{"formula": "YScCu2Ga2", "sg": "P-3m1", "case": "(11-20) surface plane, 8.5 Å film", "xc": "HSE12", "remark": "doubtful: it includes the strain energy of another functional's geometry", "surface energy σ [J/m2]": 1.6}
{"formula": "Y8ZnAl2", "sg": "C2/m", "case": "(100) surface plane, 8.8 Å film", "xc": "r2SCAN+SOC", "density of states N(E) averaged over approximately EF ± 0.2 eV [states/eV per atom]": 0.978}
{"formula": "TaV2Ga", "sg": "P4/mmm", "case": "Pb_Ga defect, 1 in 8", "xc": "PBEsol", "density of states N(E) averaged over approximately EF ± 0.4 eV [states/eV per atom]": 0.859}
{"formula": "ZrIr2In", "sg": "I4/mmm", "xc": "HSE12s+SOC", "density of states N(E) averaged over approximately EF ± 0.2 eV [states/eV per atom]": 0.210, "Fermi-surface average of vF [10⁵ m/s]": 9.321}
{"formula": "AlB3As4", "sg": "R3m", "case": "(11-20) surface, 5.2 Å film", "xc": "r2SCAN+SOC", "remark": "doubtful: it includes the strain energy of another functional's geometry", "surface energy σ [J/m2]": 1.1}
{"formula": "K2BaSnI6", "sg": "R3", "case": "substitutional rubidium impurity at the potassium site (site 1 of 2), on 1 of 6 sublattice sites", "xc": "r2SCAN", "energy of substitution [eV]": -0.1}
{"formula": "3R-niobium diselenide", "case": "Ta_Nb defect, 25% Ta", "xc": "r2SCAN", "remark": "doubtful: the cells may differ in a second way, such as a distortion that only some of them made, so their differences needn't come from the stated change", "density of states N(E) averaged over approximately EF ± 0.4 eV [states/eV per atom]": 0.638}
{"formula": "Tb2O2Te", "sg": "I4/mmm", "case": "(101) surface, 3.7 Å film", "xc": "HSE06", "electron affinity (EA) [eV]": 1.5}
{"formula": "SnGe8Si3", "sg": "Cm", "case": "v_Ge⁰ defect (site 6 of 8), 24-atom cell, from the pure elements", "xc": "r2SCAN+SOC", "remark": "doubtful: it includes the strain energy of another functional's geometry", "E_form [eV]": 2.5}
{"formula": "RuPt3", "case": "(110) slab, about 10 Å thick ({100} on the underlying cubic axes), with Au for the outermost Pt", "xc": "r2SCAN", "density of states N(E) averaged over approximately EF ± 0.2 eV [states/eV per atom]": 0.864, "near-EF spin polarization [%]": 10.00, "largest on-site spin moment [μ_B]": 1.832}
{"formula": "CaSn2Te3", "sg": "P-3m1", "xc": "HSE06", "calculated minimum direct band gap [eV]": 0.949, "mh* (harmonic average over directions) [m_e]": 0.148}
{"formula": "Hf5ZrSe8", "sg": "P1", "xc": "PET-MAD-S 1.6 (machine-learned potential)", "Voigt–Reuss–Hill shear modulus [GPa]": 44.37, "VRH-averaged elastic modulus E [GPa]": 113.6, "highest Gamma-point phonon wavenumber of the calculated cell [1/cm]": 241.0, "E_mix (ref. Zr3Se4 and Hf3Se4, both C2/m) [meV per atom]": -2.456, "polycrystalline Poisson's ratio ν (Hill average)": 0.280, "polycrystalline longitudinal sound velocity [km s⁻¹]": 4.088}
{"formula": "Sr3GaSb3", "sg": "P21/c", "case": "Cd substituting for Ga (site 1 of 2), 1 in 8", "xc": "HSE06", "remark": "doubtful: it includes the strain energy of another functional's geometry", "energy of substitution [eV]": 0.5}
{"formula": "Ca2Ir3RhP4", "sg": "C222", "case": "As_P defect (site 1 of 3), 1 in 12", "xc": "r2SCAN", "density of states N(E) averaged over approximately EF ± 0.4 eV [states/eV per atom]": 0.411}
{"formula": "La2NiSn4", "sg": "Amm2", "case": "(110) surface plane, 6.4 Å film", "xc": "PET-OMat-S (machine-learned potential)", "surface energy σ [J/m2]": 0.7}
{"formula": "mitrofanovite Pt3Te4", "sg": "R-3m", "case": "Ir substituting for Pt (next to 3 Pt and 3 Te), 1 in 12", "xc": "r2SCAN", "unit-cell edge length a [Å]": 4.006, "unit-cell parameter c [Å]": 36.96, "average distance from the dopant site to its 6 nearest neighbors [Å]": 2.659, "change in average atomic volume [%]": -0.099}